When two-step (AB) thermal ALD of Mo on single-crystal Mo(110), A = Mo(CH2CHCHCH2)3, B = CH3CH(CH3)OH (doses: 10 Pa for 2 s then 100 Pa for 10 s, with 5 s purges) is calculated with a mean-field microkinetic model on optB88-vdW//rev-vdW-DF2 (worse than guessing on published processes) (remark: this model missed its lab check; the precursor already loosens a ligand as it lands; the model has no sink for the precursor's carbon, so any that stays limits growth; no growth of Mo, with solid C favoured; that may be false, as this functional puts deposition too far uphill), the net Mo growth per cycle (100 °C) is 0.00 atoms/nm², the net Mo growth per cycle (200 °C) is 0.00 atoms/nm², the net Mo growth per cycle (300 °C) is 0.00 atoms/nm² and the net Mo growth per cycle (400 °C) is 0.00 atoms/nm². When the formation of Zr(OH)3(OS(O)2(OH)) and Zr(OH)4 from Zr(OH)3(OZr(OH)3) and H2SO4 in water (undissociated solutes at 1 mol L⁻¹ in pure water, no explicit solvent molecules) is calculated with DLPNO-CCSD(T)/CBS//B3LYP-D4 plus ωB97M-V/SMD solvation (remark: checked against only a few measurements), the Gibbs energy of reaction at 25 °C is -26.8 kJ/mol. When a surface Co atom (bonded to 7 Si, and to C of the adsorbate; 0.3 Å below the adsorbate-free surface's top heavy atom) beside reacted W(CO)6 (split into C5O5W (on Co and Si) and CO (on Co)) on (111)-oriented CoSi2 with a bare surface ending in the atomic planes Si, Co, Si (surface concentration Γ = 0.91 nm⁻²) is calculated with RPBE ΔSCF on r2SCAN+rVV10 geometries (remark: its lab check passed, but had no case like this; other products may be lower), the core-level Co 2p3/2 binding-energy shift (relative to the substrate's own line) is 0.50 eV. When Pd2B [Pnnm, orthorhombic] is calculated with r2SCAN + spin-orbit coupling (remark: not checked against measurements), the Fermi surface area summed over both spins is 25.4 Å⁻², the mean Fermi velocity is 8.23 ×10⁵ m/s and the density of states at the Fermi level is 0.264 states/(eV atom). We ran PBEsol ΔSCF on r2SCAN+rVV10 geometries on a C atom (bonded to 3 C and Ru; one of 2 alike) of intact adsorbed Ru(EtCp)2 on Ir(111) surface with a 1/4 ML (2×2) oxygen overlayer in fcc hollow sites (surface concentration Γ = 0.98 nm⁻²) (remark: not checked against measurements; partly dissociated, with a bond stretched by over 18%; the hole is probably overscreened in this small cell) and found that its core-level C 1s binding-energy shift (relative to C bonded to 3 C and Ru in gaseous Ru(EtCp)2, after adding the adsorbate-free surface's work function) is 0.69 eV. We ran RPBE on rescaled r2SCAN geometries on an interstitial oxygen atom paired with a substitutional phosphorus atom on the aluminum site in Al (aluminum) [Fm-3m, cubic] (periodic simulation cell of 108 sites) (remark: not checked against measurements; takes r2SCAN's k-mesh correction, which is too large for this functional; only an order of magnitude, with no vibrational entropy) and found that its log10 of the equilibrium pairing constant (the pairs' concentration over the product of the lone atoms', all per host atom, in dilute solution at 100 °C) is 2.7 and its log10 of the equilibrium pairing constant (the pairs' concentration over the product of the lone atoms', all per host atom, in dilute solution at 400 °C) is 2.1. We ran scalar-relativistic r2SCAN on an isolated pair of neutral C and Ag atoms (lowest electronic state found, classical scattering by the repulsive part of the potential, C striking Ag at rest, by laboratory energy) (remark: not checked against measurements) and found that its nuclear stopping cross section (at 111 eV) is 49.1 eV Å², its nuclear stopping cross section (at 333 eV) is 88.2 eV Å², its nuclear stopping cross section (at 1111 eV) is 144 eV Å² and its nuclear stopping cross section (at 3334 eV) is 189 eV Å². We ran LC-ωPBE-D3(BJ)/SMD//B3LYP-D4 on OH⁻-induced Si–O scission of Si(NH2)2(OH)-OSiH3 (SiON cluster model) in water (3 additional explicit water molecules, 1 M etchant, associative mechanism) (remark: this method missed its lab check) and found that its Gibbs energy of the reactant complex relative to the separated reactants (25 °C) is -4.8 kJ/mol, its Gibbs energy of the first transition state relative to the separated reactants (Si-O forms and H transfer, 25 °C) is 55.8 kJ/mol, its Gibbs energy of the intermediate relative to the separated reactants (adduct, 25 °C) is 21.1 kJ/mol, its Gibbs energy of the second transition state relative to the separated reactants (Si-O breaks, 25 °C) is 41.0 kJ/mol and its Gibbs energy of the product complex relative to the separated reactants (25 °C) is 14.4 kJ/mol. When an isolated pair of neutral Ba and W atoms (lowest electronic state found, spin-unrestricted) is calculated with scalar-relativistic MP2 (remark: unlike r2SCAN's), the net number of unpaired spins (1.5 Å apart) is 2, the net number of unpaired spins (1.6 Å apart) is 2 and the net number of unpaired spins (1.8 Å apart) is 2. When a free pair of neutral gallium and iodine atoms (most stable electronic state found) is calculated with scalar-relativistic r2SCAN, the highest occupied orbital energy (2.2 Å apart) is -5.85 eV. We ran ωB97M-V//r2SCAN+rVV10 on the reaction CH3O3S* + H2 → MeSO3H + H* at a full inhibitor layer of methanesulfonic acid (bound by MeSO3H + OH* → CH3SO3* + H2O; 3.6 per nm²) on amorphous Al2O3 with 7.2 OH per nm² (1.11 nm² cell) (remark: r2SCAN+rVV10 missed its lab check on layers' densities and losses; a lower path may exist; one patch of a glass that a learned potential made; the reference surface relaxed to a lower form; the slab has a lower form) and found that its activation barrier (from the adsorbed state) is 2.21 eV and its transition-state energy (relative to the separated reactants) is 2.13 eV. When L12 MgAg3 (geometry optimized at the r²SCAN level) is calculated with LAK + Boltzmann transport with a constant mean free path (remark: the same calculation in r2SCAN missed its lab check), the apparent carrier density from the size of the mean Hall coefficient at 295 K is 19.4 ×10²² cm⁻³ and the Hall mobility at 295 K per nm of mean free path is 0.373 cm²/(V s). We ran r2SCAN-D4//PBE0-D3(BJ) on the gas-phase reaction Cr(acnac)3 → Cr(acnac)2 + acnac (acnac: 4-methylamino-3-penten-2-onato) (remark: not checked against measurements) and found that its bond dissociation enthalpy at 298 K is 328.9 kJ/mol. When C2H5(a) → CH3CH(a) + H(a) on the Al-terminated (100) face of RuAl is calculated with RPBE//rev-vdW-DF2 (remark: not checked against measurements), the reaction energy (each species adsorbed separately) is 0.85 eV. When an ordered monolayer of the silanetriol C11H26O4Si (O-H* + R-Si(OH)3 → O-Si(OH)2R* + H2O, R = 11-hydroxyundecyl) on α-cristobalite SiO2(101) with 4.9 single silanols per nm² (4.9 molecules per nm², 2 per cell) is calculated with BEEF-vdW on rev-vdW-DF2 geometries (remark: not checked against measurements; the silanes aren't cross-linked), the reaction energy per molecule (from the uncoated surface and the gas, negative if favourable) is -1.28 eV. When a Ga atom (bonded to 4 O at 1.83 to 1.89 Å) (the higher in coupling of 2 such) in a-Ga2O3 (defect-free quenched configuration #3) is calculated with HSE06 on r2SCAN geometries (remark: such values missed their lab check; a learned potential made the glass), the quadrupole coupling C_Q of ⁷¹Ga is -12.4 MHz. We ran DLPNO-CCSD(T)/CBS//B3LYP-D4 plus ωB97M-V/SMD solvation on the aqueous cleavage of the Si-N bond of Si(OH)3-NHSiH3 (a cluster model of silicon nitride) by OH⁻ (3 further explicit waters, etchant at 1 mol/L, associative path) (remark: this method missed its lab check; ωB97M-V's Si-N barriers are far below those from measured etch rates) and found that its Gibbs energy barrier at 25 °C (largest rise from the reactants or any minimum reached first) is 60.0 kJ/mol and its log10 of the Eyring rate per bond in s⁻¹ (25 °C, 1 mol/L of etchant) is 2.3. When thermal ALD of Ru on Ru(0001) from RuOF4, then CH3CH2I, then H2 (doses: 10 Pa for 2 s then 100 Pa for 10 s then 100 Pa for 10 s, with 5 s purges) is calculated with a mean-field microkinetic model on rev-vdW-DF2 (worse than guessing on published processes) (remark: this model missed its lab check; the precursor may go on decomposing, so the real window may end far lower; the film may be impure; by-products leave only because the model's crowding weakens their binding), the lowest temperature of the ALD window (scanned from 50 to 400 °C) is 350 °C and the highest temperature of the ALD window (scanned from 50 to 400 °C) is 400 °C. When Al-vacancy-assisted migration of Al-site Hf in AlN (aluminum nitride) (path: the lowest for long-range travel, charge -2) is calculated with DFT-r2SCAN (remark: a rival form or path lies close; not checked against measurements), the lowest principal value of the saddle's elastic dipole less the ground state's orientation average (positive if it expands the crystal) is -7.8 eV, the middle principal value of the saddle's elastic dipole less the ground state's orientation average (positive if it expands the crystal) is 1.3 eV and the highest principal value of the saddle's elastic dipole less the ground state's orientation average (positive if it expands the crystal) is 17.9 eV. When wurtzite AlN with 8.33% Mg and 8.33% Ti on the cation sublattice ((0001) film, εxx = εyy = -2%, single SQS cell (Al40Mg4Ti4N48)) is calculated with DFT-r2SCAN (remark: not checked against measurements), the lattice constant a is 3.088 Å and the lattice constant c is 5.055 Å. We ran LC-ωPBE-D3(BJ)/SMD//B3LYP-D4 on wet-chemical Ge-H bond oxidation by aqueous H2O2 in a GeH2(SiH3)-H cluster representing SiGe (3 extra explicit waters, c(etchant) = 1 mol/L, oxidation in one step) (remark: this method missed its lab check; B3LYP-D4 and ωB97M-V disagree, so the saddle may be misplaced; ωB97M-V's barriers for Ge and SiGe are far above those from measured etch rates) and found that its Gibbs energy barrier at 25 °C (largest rise from the reactants or any minimum reached first) is 191.9 kJ/mol and its log10 of the Eyring rate per bond in s⁻¹ (25 °C, 1 mol/L of etchant) is -20.8. When a near-interface N dangling bond with two Si back bonds for Si3N4 on polar-oriented GaN (interface 1 between GaN (Ga face, (0001)) and amorphous Si3N4, 3.3 Å into the Si3N4) is calculated with DFT-HSE06 (remark: one site in one model), the net spin moment (charge state +1) is 0.00 μB, the length of the N atom's shortest bond, to N (charge state +1) is 1.606 Å and the intrinsic atomic orbital (IAO) charge of the N atom (charge state +1) is -0.79 e. When a vacant Ga site in GaP (gallium phosphide) (-1 charge state, spin-1, near-C_3v symmetry) is calculated with DD-PBE0 on HSE06 geometries (remark: such values missed their lab check; not corrected for spin contamination), the zero-field splitting D (spin-spin part only) is 766 MHz and the size of the zero-field splitting E (spin-spin part only) is 0.00 MHz. We ran rev-vdW-DF2//r2SCAN+rVV10 on the reaction SiMe2(NMe2)2 → SiMe2(NMe2)* + NMe2* (SiMe2(NMe2)2 = bis(dimethylamino)dimethylsilane) on amorphous TiO2 with 4.1 OH/nm² (1.46 nm² supercell) (remark: not checked against measurements; one patch of a glass that a learned potential made) and found that its reaction energy (from the separated reactants to the adsorbed products, with the surface annealed) is -1.23 eV. We ran r2SCAN-D4//ωB97X-D3(BJ) on the gas-phase abstraction Ru(dmpd)2 + H → Ru(CH3C(CH2)CHC(CH2)CH2)(dmpd) + H2 (dmpd: 2,4-dimethylpentadienyl) (remark: the same calculation in ωB97M-V missed its lab check on transition metals' reaction enthalpies) and found that its reaction enthalpy at 298 K is -44.7 kJ/mol. We ran PBE0-D3(BJ)/SMD//B3LYP-D4 on F⁻ attack on a Si(OH)3-OSiF3 cluster representing SiO2 with Si–O bond rupture in aqueous medium (3 additional explicit water molecules, 1 M etchant, associative mechanism) (remark: this method missed its lab check) and found that its Gibbs energy barrier at 25 °C (largest rise from the reactants or any minimum reached first) is 29.8 kJ/mol and its log10 of the Eyring rate per bond in s⁻¹ (25 °C, 1 mol/L of etchant) is 7.6. We ran harmonic transition-state theory on r2SCAN+rVV10//rev-vdW-DF2 on the reaction Ta((CH3)3CN)(N(CH3)2)2(NH2)* → Ta((CH3)3CN)(N(CH3)2)2(NH)* + H* on N-terminated ε-TaN(10-11) (remark: the same calculation in rev-vdW-DF2 missed its lab check on barriers) and found that its log10 of the forward rate constant in s⁻¹ (200 °C) is 7.1, its log10 of the forward rate constant in s⁻¹ (300 °C) is 8.5, its log10 of the forward rate constant in s⁻¹ (400 °C) is 9.5 and its log10 of the backward rate constant in s⁻¹ (300 °C, per site at unit coverages) is -3.9. When MeNH2 adsorbed on Si(100)-(2×1), with one Cl on each dimer atom (coverage 0.85 × 10¹⁴ cm⁻², molecular state) is calculated with r2SCAN+rVV10, the shortest bond from adsorbate N to surface Si is 1.97 Å, the shortest hydrogen bond (N-H···Cl, from the adsorbate's H to the acceptor) is 2.46 Å, the largest change in C-N bond length on adsorption is 0.028 Å, the largest change in N-H bond length on adsorption is 0.011 Å and the largest change in C-H bond length on adsorption is -0.009 Å. When the etch step PF3(g) → F (on 1 Zr) + PF2 (on 1 O and 2 Zr) (PF3 breaking its P-F bond) on bare monoclinic ZrO2(-111) (1.33 nm² cell) is calculated with HSE06-D3(BJ)//r2SCAN+rVV10 (remark: not checked against measurements; the path starts from an adduct; the saddle covers only a later part of the step; the saddle covers only part of the step), the reverse barrier is 0.09 eV. We ran r2SCAN + T-matrix and Boltzmann transport on a Sb atom occupying a B lattice site in cubic boron arsenide (charge state +1, 1 unpaired electron, free-carrier scattering neglected, defect concentration 1 × 10²⁰ cm⁻³) (remark: this method missed its lab check on dopants that give free carriers; leaves out scattering by the defect's spin or reorientation) and found that its lattice thermal conductivity at 300 K (free paths limited by boundaries to 20 nm) is 17.5 W/(m K), its lattice thermal conductivity at 300 K (free paths limited by boundaries to 100 nm) is 41.9 W/(m K) and its lattice thermal conductivity at 300 K (free paths limited by boundaries to 1000 nm) is 69.5 W/(m K). We ran DFT (LDA) on polar orthorhombic (Pca21) Hf0.5Zr0.5O2 with Ge on 6.25% of the cation sites and uncompensated vacancies on 1.56% of the O sites (stress-free, one quasi-random Hf15Zr15Ge2O63 cell) (remark: not checked against measurements) and found that its theoretical band gap (counting any defect levels) is 2.46 eV. When a P–vacancy defect pair (P_Se–Va_Se) in 2H-tungsten diselenide [P63/mmc, hexagonal] (2H phase, experimental lattice constants, charge state 0, C_3v symmetry) is calculated with DFT-r2SCAN, the mean distance from P to 3 W neighbours (for the defect's P) is 2.351 Å and the net spin moment is 1 μB.